| crystal | symmetry | method | net magnetic moment μ [μB per atom] |
|---|---|---|---|
| Sn₃GaBa₂ | P3m1, no. 156 | r²SCAN | 0.00 |